bare tetragonal SrTiO3(001), TiO2-ended, ordered monolayer of the carboxylic acid C19H38O2 (R-COOH → RCOO* + H*, R = octadecyl, H* on a surface anion), 3.3 molecules per nm², 1 per cell by rev-vdW-DF2 (remark: this kind of calculation missed its lab check; such changes were mostly too negative) => work function shift ΔΦ on coating (vacuum-level step, excluding band bending) -0.95 eV
CH3_ads → CH2_ads + H_ads on aluminum-terminated NiAl(100) by r2SCAN+rVV10//rev-vdW-DF2 (remark: the same calculation in rev-vdW-DF2 missed its lab check) => E_a from the adsorbed reactant 1.35 eV
Si0.5Ge0.5(100)-(2×1):H, one H per dimer atom, with an added O areal density of 3.3 nm⁻², recoil ejection of SiHO from the surface, kick along the outward normal to the group SiHO as a whole with ligands that it shared with its neighbours, which has 1 Si-Ge, 1 Si-O and 1 O-Si bonds to the surface and whose Si lies 1.36 Å below the highest atom, 1.22 nm² cell at 0 K by DFT (r2SCAN) (remark: Bader's method divides the host's own bonds unreliably) => Bader charge on the kicked Si atom before the kick 2.39 e, mean Bader charge ⟨q_Ge⟩ of its bonding partners before the recoil 0.06 e, mean Bader charge ⟨q_Si⟩ of its bonding partners before the recoil 2.57 e
boron ingress at the Si/Ti-terminated (210) face of TiSi, axes b < c < a, 1.0 B atoms/nm², from its most stable site on the surface to that up to 2.15 Å deep by BEEF-vdW on rescaled rev-vdW-DF2 geometries (remark: not checked against measurements; the saddle leads to a state with a displaced host atom; not the effective barrier, as the route passes a lower minimum that would trap the atom) => energy of the saddle point relative to the starting site, without zero-point energy 0.51 eV